We ran HSE06 on Y2Co6Al3B (P-6m2) and found that its calculated electronic band gap is 0.00 eV.
When La4AsTe3 (Cmmm) is calculated with HSE12s, the average DOS within approximately ±0.2 eV of the Fermi level is 0.434 states/eV per atom.
When Ga4NAs2Bi (R3m) is calculated with PET-OMat-S (machine-learned potential), the lowest zone-centre optic mode frequency (negative when imaginary) is 28.30 1/cm.
We ran SevenNet-l3i5 (machine-learned potential) on Y4CPb2 (I4/mmm) and found that its cell volume per atom is 26.7 A^3/atom.